Formula  Space group  Case  Theory  300 K Seebeck coefficient when doped to 1e+18 carriers per cubic centimeter [μV/K]  300 K Seebeck coefficient when doped to 1e+19 carriers per cubic centimeter [μV/K]  300 K Seebeck coefficient when doped to 1e+20 carriers per cubic centimeter [μV/K]  300 K Seebeck coefficient when doped to 1e+21 carriers per cubic centimeter [μV/K]
rhombohedral Bi6 O12 Te1  R-3  n-type conduction  r2SCAN + SOC  -631  -432  -234  -56